Q: What does r²SCAN+U give for Fe2Rb3Cl9 (space group P-3m1)?
A: The atomic volume is 26.4 Å^3/atom.

Task: estimate the r²SCAN+U result for Ti2HfKO6 (space group P2_1).
Answer: atomic volume 11.4 Å^3/atom

Q: What does r2SCAN give for OsRbO3F3 (space group R3)?
A: The atomic volume is 17.0 Å^3/atom.

Q: What does r²SCAN+rVV10 give for Cs2Se5 (space group P2_12_12_1) (spin polarization neglected)?
A: The atomic volume is 35.8 Å^3/atom.

Task: estimate the r2SCAN result for Ga5Rh4Tc (space group C2/m).
Answer: atomic volume 13.6 Å^3/atom

Task: estimate the r2SCAN result for Sr2MgUO6 (space group P21/c).
Answer: atomic volume 13.8 Å^3/atom

Task: estimate the r²SCAN+rVV10 result for MnNaSe2 (space group Pm).
Answer: atomic volume 24.5 Å^3/atom

Q: What does r2SCAN give for Fe4HfSc (space group R-3m)?
A: The atomic volume is 14.5 Å^3/atom.